Co2RhBi3 [P6_3/mcm] by r2SCAN+rVV10 -> formation energy 0.13 eV per atom